{"formula": "Zr2Ni/BP (110) stack", "xc": "r2SCAN", "energy per unit interface area [J/m2]": 0.05}
{"formula": "NiGa/AlN (000-1) stack", "xc": "r2SCAN", "energy per unit interface area [J/m2]": 1.82}